DFT results

| Compound | Symmetry | Method | Total magnetic moment per atom [μB per atom] |
|---|---|---|---|
| RaSeO4 | I41/a | PBEsol | 0.00 |
| Li4Rh6PtGe6 | #229 | r2SCAN | 0.00 |